Calculated properties

compound  symmetry  case  method  result  observed
Cs$_{4}$TeI$_{2}$  Cmmm, No. 65  -  r2SCAN+rVV10  enthalpy of formation -1.45 eV/atom  -
LaHS  P6$_{3}$/mmc, No. 194  -  r2SCAN  G 56 GPa; Young's modulus 136 GPa  -
LiRhCuSb  P4/nmm, No. 129  (113) surface  PBEsol  surface energy γ 0.98 J/m2  -
Ta2B2C  R-3m  -  r2SCAN  bulk modulus B$_{0}$ 328 GPa  -
KMgBr$_{3}$  Pnma, No. 62  -  r2SCAN+rVV10  cell volume per atom 28.2 Å3/atom  -
K$_{2}$FeGeO$_{4}$  C222$_{1}$, No. 20  -  r2SCAN+U  net magnetization 0.00 μ_B/atom  -
K$_{2}$GeH$_{3}$  P3m1, No. 156  -  r2SCAN  cell volume per atom 29.5 Å3/atom  -
MgO  Fm-3m, No. 225  temperature: 300, grain: 20  Boltzmann equation in PET-OMat, on a structure that the potential relaxed and DFT didn't  ratio of coherences' conductivity κ$_{C}$ to total lattice thermal conductivity at 300 K (Boltzmann equation, machine-learned force field) 0.60 %; relative weight of the four-phonon channel in the scattering of phonons that carry heat, from MLIP-based Boltzmann transport at 300 K 12.4 %; phonon MFP at 50% of cumulative κ$_{L}$ at 300 K from the Boltzmann transport equation with an MLIP 34.6 nm; aa component of the lattice thermal conductivity tensor at 300 K (phonon Boltzmann equation, ML interatomic potential) 44.43 W m⁻¹ K⁻¹; κ$_{ph}$,b (300 K, MLIP + BTE) 44.43 W m⁻¹ K⁻¹; phonon thermal conductivity along the c axis at 300 K from the BTE with an ML potential 44.43 W m⁻¹ K⁻¹  thermal conductivity = 37.7 W/(m K) (cubic, 311 K), thermal conductivity = 42 W/(m K) (ceramic, 293 K, commercial material)